KTlCdSnTe4 [I222], (010) surface, 12.6 Å film
functional: r²SCAN
IP: 5.7 eV

(11-20) TiTaNb2C3 surface [R3m, #160], thickness t = 6.2 Å
functional: r2SCAN+SOC
DOS within ~0.2 eV of E_F: 0.627 states/eV per atom

BaCaZnS3 [Cmcm], neutral Ca-on-Ba antisite, 36-atom cell
functional: HSEsol
theoretical width of the largest electronic gap close to E_F: 3.052 eV
theoretical ε(lowest unoccupied) − ε(highest occupied): 3.052 eV

Zr2Ni4GaSb [C2/m, #12]
functional: HSE06
mean atomic volume: 15 Å³/atom

In2GaAlN4 [P-42m, #111], Pb_Ga center, 1 of 4 replaced
functional: optB86b-vdW
remark: doubtful: it includes the strain energy of another functional's geometry
ΔE_sub: 3.1 eV

(11-20) strontium fluorotitanate surface [R-3m, #166], thickness t = 3.6 Å
functional: HSE06
IP: 10.7 eV

ScMo5 [Cmmm], (100) surface, 11.1 Å film
functional: HISS
theoretical E_g: 0.0 eV

(11-20) Ti2GaC surface [R-3m, #166], thickness t = 7.6 Å
functional: LDA
theoretical E_g: 0.0 eV